Computed values

Compound	Symmetry	Case	Theory	Result
TiCd2	P63/mmc	-	GGA-PBEsol	density of states within about 0.4 eV of the Fermi level 0.742 states/eV per atom; spin polarisation near the Fermi level -9.50 %; largest spin moment on one atom 1.017 μB
BaGa₂As₂	P2₁/c, #14	-	PBE0	computed band gap 2.4 eV
SnSi7	P-43m	-	PET-MAD-S 1.6 (machine-learned potential)	volume 22 Å³/atom
ditantalum pentoxide	Cmmm, #65	-	GGA-PBE	lowest optical phonon at the zone centre (negative if imaginary) -36.73 cm⁻¹
HfWCSi	R3m, #160	+1.6% biaxial strain in the (0001) plane	PET-MAD-S 1.6 (machine-learned potential)	energy relative to the unstrained cell 6.719 meV/atom; mean in-plane stress, positive in tension 4.731 GPa
GeSnS₂	P4mm, #99	-	DFT-LDA	computed band gap 0.2 eV
HfZr₂SiO₈	C2/m, #12	-	GGA-PBEsol	lattice constant a 9.235 Å; lattice constant b 6.219 Å; lattice constant c 4.729 Å; density 6.323 g/cm³; mean distance to the nearest neighbour 1.914 Å; β of the conventional cell 90.09 °
AgCuAl₂	Pmmm, #47	on the lattice of AgCuIn2	optB86b-vdW	density of states within about 0.2 eV of the Fermi level 0.360 states/eV per atom; mean Fermi velocity 9.159 10⁵ m/s